| Crystal | Space group | System | Theory | Result |
|---|---|---|---|---|
| Na₂SiMoN₄ | I-4 | +4.5% biaxial strain parallel to (001), zero out-of-plane strain | HSE06 | theoretical Eg 3.38 eV |
| Hf₃Nb₂Se₉Te | P3m1 | lattice fixed to that of Hf₃V₂Se₉Te | HSE06 | theoretical Eg 0.00 eV |
| Ti₆O (titanium oxide) | P-31c | (10-10) biaxial strain, ε = +1.2% | SevenNet-0 (machine-learned potential) | E_strained − E_unstrained 2.019 meV atom⁻¹; mean in-plane normal stress in the tension-positive convention 1.791 GPa |
| Sc-Au-Ag-Cd compound Sc₄AuAg₂Cd | R-3m | - | r2SCAN | density of electronic states g(E) within roughly 0.2 eV on either side of the Fermi level 0.755 states/eV per atom; shear modulus (VRH average) 36.40 GPa; Young's modulus (Voigt–Reuss–Hill average) 96.29 GPa; second-order elastic constant C11 149.3 GPa; second-order elastic constant C12 68.66 GPa; second-order elastic constant C13 53.18 GPa |